{"compound": "ScHf2N3", "space_group": "P-3m1", "method": "DFT-r2SCAN", "mean atomic volume [Å^3/atom]": 11.5}
{"compound": "K2PtBr6", "space_group": "P4/mnc", "system": "(001) biaxial strain, ε = +2.25%", "method": "DFT-PBEsol", "a-axis lattice constant [Å]": 7.208, "c-axis lattice parameter [Å]": 10.48, "theoretical density [g/cm³]": 4.592, "average nearest-neighbour interatomic distance [Å]": 2.682, "smallest first-neighbour distance of bromine [Å]": 2.472, "longest center-to-vertex distance in the Br coordination polyhedron [Å]": 2.475, "measured": "unstrained K2PtBr6 (Fm-3m): density = 4.66 g/cm³"}
{"compound": "AgInGeS4", "space_group": "I-4", "method": "MACE-MPA-0+D3(BJ) (machine-learned potential)", "enthalpy of formation [eV atom⁻¹]": -0.46}
{"compound": "Co2WAl2", "space_group": "I4/mmm", "method": "DFT (LDA)", "near-Fermi-level density of states (DOS, window half-width ≈ 0.2 eV) [states/eV per atom]": 1.381, "spin polarization ratio near the Fermi energy [%]": -38.62, "largest local spin magnetic moment μ_spin [μ_B]": 0.469}
{"compound": "CoPtPdNi", "space_group": "P2/m", "method": "DFT-r2SCAN", "calculated band-gap energy [eV]": 0.00}
{"compound": "HfAg3", "space_group": "Pm-3m", "method": "SevenNet-0 (machine-learned potential)", "lowest zone-center optical phonon frequency (negative if imaginary) [1/cm]": 97.55}
{"compound": "hcp Fe", "system": "uniaxial strain ε = +3% along [1-100]", "method": "DFT-r2SCAN", "near-Fermi-level density of states (DOS, window half-width ≈ 0.2 eV) [states/eV per atom]": 1.167, "Fermi velocity averaged over the Fermi surface [10⁵ m/s]": 3.656, "strain-induced change in total energy [meV/atom]": 13.76, "longitudinal stress in uniaxial tension (+) or compression (−) [GPa]": 14.23}
{"compound": "MgCu2SiSe4", "space_group": "Pmn21", "method": "BLYP", "hole effective mass (harmonic mean over directions) [m_0]": 0.442}
{"compound": "In4Bi2SeS", "space_group": "I-4m2", "method": "SevenNet-0 (machine-learned potential)", "remark": "without LO-TO splitting", "top zone-centre optical mode [1/cm]": 121}
{"compound": "anti-K2NiF4-type Ca4Bi2O", "system": "uniaxial strain ε = +0.5% along [100]", "method": "DFT-r2SCAN", "hole effective mass (harmonic mean over directions) [m_0]": 0.229, "strain-induced change in total energy [meV/atom]": 0.149, "longitudinal stress in uniaxial tension (+) or compression (−) [GPa]": 0.455}
{"compound": "InSb", "space_group": "Pmna", "system": "uniaxial strain ε = +1.5% along [001]", "method": "PET-MAD-S 1.6 (machine-learned potential)", "strain-induced change in total energy [meV/atom]": 1.075, "longitudinal stress in uniaxial tension (+) or compression (−) [GPa]": 0.830}
{"compound": "Pd2Al", "space_group": "P63/mmc", "method": "DFT-HSE06", "near-Fermi-level density of states (DOS, window half-width ≈ 0.2 eV) [states/eV per atom]": 0.222}
{"compound": "LiCu2InTiSe4", "space_group": "P-42m", "method": "vdW-DF-cx", "remark": "doubtful", "hole effective mass (harmonic mean over directions) [m_0]": 0.825}
{"compound": "FeNi9Pd2", "space_group": "P4/mmm", "method": "DFT-r2SCAN", "magnetic moment [μB/atom]": 0.86}
{"compound": "HHgOF", "space_group": "Pmn21", "system": "with the lattice vectors of HCdOF", "method": "GW (G0W0@r2SCAN)", "calculated lowest direct band-gap energy E_dir [eV]": 1.773}
{"compound": "In3GaPAs3", "space_group": "Cm", "method": "DFT-r2SCAN", "smallest first-neighbour distance of phosphorus [Å]": 2.398, "longest center-to-vertex distance in the P coordination polyhedron [Å]": 2.589}